DFT results

[r2SCAN] Er-substituted polar orthorhombic HfO₂ with Er on 6.25% of cation sites and 1.56% of the O sites vacant to compensate it, clamped to the polar phase's (001) plane at -2% biaxial strain, in its own lowest orientation, one quasi-random Hf30Er2O63 cell (remark: not checked against measurements): energy relative to the polar Pca21 film = -23.8 meV per formula unit